Simulation summary

Calculations on tetragonal SnF2 (stannous fluoride) (P41, no. 76) with HSE06+D3 yield a computed Eg of 4.56 eV.
With PBE, we obtain for LiScS2 (R-3m) a compression modulus of 55 GPa.
With r2SCAN linear response, we obtain for Li6Mn2O5 (C2) (transition: Néel) a linear-response MFA antiferromagnetic transition temperature T_N of 902 K, a θCW (linear response) of -924 K, a spin-wave bandwidth (linear response) of 98 meV and a magnon velocity from linear response of 31.5 km s⁻¹.
Calculations on trigonal TiTa4SiC4 (P3m1, no. 156) (nonmagnetic calculation) with PBE yield a density ρ of 11.66 g cm⁻³, a cohesive energy of 8.01 eV per atom and a DOS(EF) of 0.26 per eV per atom.